Compound	Symmetry	System	Method	Remark	Result
cubic Na2PdH6	Fm-3m	ε = +3% along [001], all other strain components zero	DFT-r2SCAN	-	mean nearest-neighbour distance 1.837 Å; shortest H nearest-neighbour distance 1.624 Å; d_max from H to its first coordination shell 1.624 Å
Ti2GaN MAX phase	-	-	MS-B86bl	-	electronic density of states near the Fermi level (within about 0.2 eV) 0.394 states/eV per atom
RbIO3	R3m	-	PET-OMAD-S (machine-learned potential)	-	lowest optical phonon frequency at Γ (imaginary shown as negative) 84.00 1/cm
PtNiCuAl3	Amm2	-	DFT-HSE06	-	average volume per atom 13.5 Å3/atom
rhombohedral Ga3BP4	R3m	+2% uniaxial deformation along [0001]	DFT-HSE06	-	calculated Eg 1.64 eV
orthorhombic ordered In0.8Al0.2As0.6Sb0.4	Imm2	-	DFT-r2SCAN	-	average volume per atom 29.9 Å3/atom
rhombohedral CrGeS2	R-3m	-	DFT-r2SCAN	not the ground state	magnetic moment per atom 0.72 μ_B/atom
monoclinic GeSeS	P2/m	with the lattice vectors of SiSeS	DFT (LDA)	-	electronic density of states near the Fermi level (within about 0.2 eV) 0.202 states/eV per atom
hexagonal TiMoS2Se2	P-6m2	-	r2SCAN+rVV10	without LO-TO splitting	maximum zone-center phonon frequency (no LO-TO splitting) 401 1/cm
cubic Ba2AuP	Fm-3m	-	PET-OMAD-S (machine-learned potential)	-	polycrystalline longitudinal sound velocity 3.179 km s⁻¹; polycrystalline shear wave velocity 1.789 km s⁻¹; Debye temperature from elastic constants 192.5 K
monoclinic CsMgAuSeS	C2/m	-	DFT-r2SCAN	-	highest Γ-point phonon frequency of the simulation cell 357.6 1/cm; formation energy referenced to the Cmme phases of CsMgAuS2 and CsMgAuSe2 2.460 meV atom⁻¹
AlB3N4	P-4m2	+3% uniaxial strain along [110]	DFT-r2SCAN	-	a-axis length 2.700 Å; lattice parameter c 7.729 Å; ρ_calc 3.405 g/cm3; mean nearest-neighbour distance 1.636 Å; shortest N nearest-neighbour distance 1.609 Å; d_max from N to its first coordination shell 1.617 Å
Mg3Rh3In	R-3m	-	DFT (LDA)	-	average volume per atom 16.5 Å3/atom
MgCd4S5	R3m	-	vdW-DF2	-	formation energy per atom -0.95 eV atom⁻¹
orthorhombic CsRbAgSb	Ama2	(001) in-plane biaxial strain of -1.5%	DFT-r2SCAN	-	average volume per atom 39.6 Å3/atom
NaFeO6Cl	P312	-	DFT-PBEsol	-	bulk modulus B0 73 GPa